First-principles data

Task: estimate the PBE0-D3(BJ)//ωB97X-D3(BJ) result for an intermediate complex in the ligand exchange VOCl3 + AlI3 → VOCl2I + AlClI2 in the gas phase (spin singlet, original and newly formed bonds coexisting) (remark: not checked against measurements).
Answer: relative enthalpy at 298 K (vs. separated reactants) -45.6 kJ/mol

Q: What does PBE0-D3(BJ)//ωB97X-D3(BJ) give for the pre-reaction complex of the gas-phase protolysis Ti(CH3)(NH2)Cl2 + NH3 → Ti(CH3)(NH2)2Cl + HCl (2S+1 = 1) (remark: not checked against measurements)?
A: The relative enthalpy at 298 K (vs. separated reactants) is -57.0 kJ/mol.

Task: estimate the ωB97M-V//ωB97X-D3(BJ) result for the product complex of the gas-phase ligand exchange Pt(acac)2 + SiH2Cl2 → PtH(acac) + SiHCl2OC(CH3)(CHC(CH3)(O)) (singlet; acac: acetylacetonate) (remark: not checked against measurements).
Answer: relative enthalpy at 298 K (vs. separated reactants) -80.3 kJ/mol

Task: estimate the r2SCAN-D4//ωB97X-D3(BJ) result for the pre-reaction complex of the gas-phase protolysis Ga(C2H5)3 + CH3SH → Ga(C2H5)2(CH3S) + C2H6 (2S+1 = 1) (remark: not checked against measurements).
Answer: relative enthalpy at 298 K (vs. separated reactants) -49.1 kJ/mol

Q: What does PBE0-D3(BJ)//ωB97X-D3(BJ) give for the pre-reaction complex of the gas-phase protolysis IrF6 + H2O2 → Ir(OOH)F5 + HF (2S + 1 = 4) (remark: not checked against measurements; strong spin-orbit coupling is left out)?
A: The relative enthalpy at 298 K (vs. separated reactants) is -106.8 kJ/mol.

Task: estimate the PBE0-D3(BJ)//ωB97X-D3(BJ) result for the reactant complex of the gas-phase abstraction Cu(hfac)(vtms) + H → Cu(Si(CH2)(CH3)2(CHCH2))(hfac) + H2 (doublet; hfac: hexafluoroacetylacetonate, vtms: vinyltrimethylsilane, SiC5H12) (remark: not checked against measurements).
Answer: relative enthalpy at 298 K (vs. separated reactants) -46.7 kJ/mol

Task: estimate the PW6B95-D3(BJ)//ωB97X-D3(BJ) result for the pre-reaction complex of the gas-phase silylation AlCl3 + Si2Cl6 → Al(SiCl3)Cl2 + SiCl4 (2S+1 = 1) (remark: not checked against measurements).
Answer: relative enthalpy at 298 K (vs. separated reactants) -38.5 kJ/mol

Task: estimate the PBE0-D3(BJ)//ωB97X-D3(BJ) result for the precursor complex for gas-phase protolysis, SnCl2 + (CH3)2NNH2 → Sn(CH3N(CH3)NH)Cl + HCl (2S+1 = 1) (remark: not checked against measurements).
Answer: relative enthalpy at 298 K (vs. separated reactants) -114.0 kJ/mol